DFT results

We ran hybrid DFT (HSE06) on ordered In0.5Al0.25Ga0.25Te (I-42m) (remark: doubtful: it includes the strain energy of another functional's geometry) and found that its formation energy is -0.41 eV per atom.

When Al3InPAsSb2 (Cm) is calculated with MS2 (remark: doubtful: it includes the strain energy of another functional's geometry), the formation energy is -0.32 eV per atom.

When GaCdCsCl6 (P312) is calculated with DFT (PBEsol), the formation energy is -1.38 eV per atom.

We ran DFT (r2SCAN) on La2SSe2 (Immm) and found that its formation energy is -2.32 eV per atom.

We ran rSCAN on ordered CuAlSTe0.5Se0.5 (P1) (remark: doubtful: it includes the strain energy of another functional's geometry) and found that its formation energy is -0.77 eV per atom.

When ordered CsLaS0.5Se1.5 (P3m1) is calculated with DFT (r2SCAN), the formation energy is -2.12 eV per atom.

We ran PET-MAD-S 1.6+D3(BJ) (machine-learned potential) on ZrTeS4 (P2/m) and found that its formation energy is -0.95 eV per atom.

We ran r²SCAN+SOC on ZrV5Sn2 (P-4m2) (remark: doubtful: it includes the strain energy of another functional's geometry) and found that its formation energy is -0.07 eV per atom.

When YLa2Mg (P4mm) is calculated with hybrid DFT (HSE06), the formation energy is -0.06 eV per atom.

When Al3MoHf2 (R-3m) is calculated with DFT (PBEsol), the formation energy is -0.39 eV per atom.

We ran PET-MAD-S 1.6 (machine-learned potential) on Mg4ClF7 (Pm) and found that its formation energy is -3.51 eV per atom.

We ran DFT (PBEsol) on Re2V (I4/mmm) and found that its formation energy is -0.17 eV per atom.